When Lu2IrCo (P4/mmm) (on the lattice of Sc2IrCo) is calculated with WC, the magnetic moment per atom is 0.07 μB/atom. We ran HSE12 on BaFe4O7 (P63/m) (+0.75% uniaxial strain along [1-100]) (remark: not the ground state) and found that its largest atomic spin magnetic moment is 4.255 μB. When Ba3NbFe2S9 (P-3m1) is calculated with PBEsol+DMFT, the maximum PM-phase persistent d-shell moment is 2.872 μB and the instantaneous d-shell moment (maximum over sites) is 3.061 μB. We ran HSE06 on Tl2PbZn2S4 (C2/m) (on the lattice of Cs2PbZn2S4) and found that its calculated minimum direct band gap is 2.334 eV. When InAl3N3As (Cm) is calculated with PBEsol, the cell volume per atom is 16.4 A^3/atom. When full-Heusler MnNi2Sb is calculated with r2SCAN, the magnetic moment per atom is 1.07 μB/atom. Experiment gives MnNi2Sb (Fm-3m) a saturation moment per atom of 0.825 μB. When ordered Sc0.5Ga0.5N (P-3m1) is calculated with r2SCAN, the effective mass of electrons is 0.36 m_0. We ran BEEF-vdW on KHgPS4 (I-4) and found that its directionally averaged hole effective mass (harmonic mean) is 3.332 m_0. When TiMo3 (R-3m) (+3% biaxial strain in the (11-20) plane, other dimensions held) is calculated with PBEsol, the calculated E_g is 0.00 eV. We ran PBEsol on monoclinic Cu2SiS3 (+3.6% shear strain between [100] and [010]) and found that its effective mass of electrons is 0.21 m_0. When C4H6N4O3S2 (P-1) (at 2 GPa) is calculated with HSE06+D3, the effective mass of electrons is 2.37 m_0. When C13H10N4O5 (C2) is calculated with rVV10 (remark: doubtful), the effective mass of electrons is 3.79 m_0. We ran r2SCAN on Sc3YN2 (P63/mmc) and found that its cell volume per atom is 16.9 A^3/atom. When VFePdNi (P2/m) is calculated with SevenNet-0 (machine-learned potential), the Hill shear modulus is 34.79 GPa, the Hill-averaged Young's modulus is 97.91 GPa, the Poisson's ratio (Voigt–Reuss–Hill average) is 0.407, the v_L (polycrystal) is 5.009 km s⁻¹, the polycrystalline transverse sound velocity is 1.981 km s⁻¹ and the Debye temperature from elastic constants is 286.2 K. When Lu6TeO12 (R-3) is calculated with r2SCAN, the effective mass of electrons is 0.65 m_0. We ran BEEF-vdW on TaV3B4 (Cm) (Imm2 order) and found that its average DOS within approximately ±0.4 eV of the Fermi level is 0.318 states/eV per atom.